{"formula": "Ti3NiIr2In2Al", "sg": "Amm2, No. 38", "xc": "r²SCAN", "reflectance at 450 nm [%]": 54, "reflectance at 550 nm [%]": 53, "reflectance at 633 nm [%]": 57, "reflectance at 650 nm [%]": 58}